With AM05, we obtain for Ba2V2Se2OF2 (space group I4/mmm) (remark: not the ground state) a volume of 18 Å3/atom.
With rVV10, we obtain for antimony(III) oxide fluoride (space group P2₁, No. 4) a highest Gamma-point phonon wavenumber of the calculated cell of 615.5 cm⁻¹.
With DFT-HSE06, we obtain for ZnPtZr (space group P-62m, No. 189) (at the lattice parameters of ZrPtAl) a DOS within ~0.2 eV of EF of 0.577 states/eV per atom.
With SG4, we obtain for Pd₂P (space group Fm-3m, No. 225) (remark: without LO-TO splitting) a top zone-centre optical mode of 285 cm⁻¹.
With DFT-PBEsol, we obtain for Ru₃Sb (space group P6₃/mmc, No. 194) a C33 of 425.5 GPa, a C44 of 17.38 GPa, a Voigt-Reuss-Hill Poisson ratio ν_VRH of 0.443, a longitudinal acoustic velocity (polycrystalline average) of 5.013 km/s, an aggregate shear-wave velocity VS of 1.606 km/s and a ΘD (elastic) of 221.4 K.
With evGW@r²SCAN, we obtain for Zn2Mg2SeTe3 (space group R3m) (+2% uniaxial strain along [11-20]) a computed E_gap of 3.0 eV.
With SevenNet-0 (machine-learned potential), we obtain for LaC₃O₆H₃ (space group R3m, No. 160) a ΔHf of -1.5 eV per atom.
Calculations on Al₂Co₃W (space group P4/mmm, No. 123) (-0.75% (001) biaxial strain) with AM05 yield a volume of 12 Å3/atom.
With DFT-r2SCAN, we obtain for PtRuMoW (space group Ama2, No. 40) a DOS within ~0.2 eV of EF of 0.631 states/eV per atom.
Calculations on ordered Hg₀.₅Cd₀.₅S (space group Cm, No. 8) with PET-OMat-S (machine-learned potential) yield a frequency of the lowest Γ-point optical mode (negative values denote imaginary frequencies) of 26.07 cm⁻¹.
With DFT-PBEsol, we obtain for Zn₂Ru (space group P4/mmm, No. 123) a C44 of 70.21 GPa, a directionally averaged bare plasma frequency of 5.367 eV, an unscreened plasma energy in the basal plane of 5.541 eV, an ωp ∥ c of 5.002 eV, a mean ρ0 × λ over crystal directions of 10.66 10⁻¹⁶ Ω m² and a resistivity–mean free path product in the basal plane of 10.10 10⁻¹⁶ Ω m².
Calculations on BaAsF (space group Cmcm) with AM05 yield a computed E_gap of 0.0 eV.
With DFT-HSE06, we obtain for Ti₃Si (space group Cmcm, No. 63) a ΔHf of -0.5 eV per atom.
Calculations on AlIrF₆ (space group R-3, No. 148) with SCAN+rVV10 (remark: doubtful: it includes the strain energy of another functional's geometry) yield a ΔHf of -2.7 eV per atom.
With RS-DDH, we obtain for WMoNaCs₃O₈ (space group P3m1, No. 156) ((0001) in-plane biaxial strain of +1%, no out-of-plane cell relaxation) a computed smallest valence-to-conduction band gap at the same k-point of 7.996 eV.
Calculations on Ga₃ZnCa (space group I-4m2, No. 119) with DFT-PBEsol yield a bulk modulus K of 64 GPa.
Calculations on TlYSe₂ (space group P6₃/mmc, No. 194) with DFT-PBEsol yield a ΔHf of -1.4 eV per atom.
With DFT-r2SCAN, we obtain for Zr3TiN (space group Pm-3m) a ΔHf of -0.8 eV per atom.
With DFT-HSE06, we obtain for Al₂Cu₂Pd₂TiZr (space group P-4m2, No. 115) a computed E_gap of 0.0 eV.
Calculations on Cu₃Mg₂S₄Te (space group R3m, No. 160) ([0001] axis strained uniaxially by +3%) with DFT-PBEsol yield a volume of 21 Å3/atom.
Calculations on MgCuZn (space group Pm) with PET-MAD-S 1.6 (machine-learned potential) (remark: doubtful; without LO-TO splitting) yield a top zone-centre optical mode of 307 cm⁻¹.
With DFT-HSE06, we obtain for ordered Cd₀.₄Hg₀.₆Te (space group R3m, No. 160) (-3% (0001) biaxial strain) a computed E_gap of 0.4 eV.
Calculations on Rh₃Ca₂As (space group R-3m, No. 166) (-1% (0001) biaxial strain) with DFT-r2SCAN yield a volume of 17 Å3/atom.
With DFT-r2SCAN, we obtain for PtAl₂ (space group I4/mcm, No. 140) a density ρ of 8.584 g/cm³, a ⟨dNN⟩ of 2.624 Å, a unit-cell parameter a of 6.044 Å, a unit-cell parameter c of 5.275 Å and an average Pt-site bond length (10 nearest neighbors) of 2.627 Å. When PtAl2 (Fm-3m) is measured, the density is 7.963 g/cm³ (X-ray).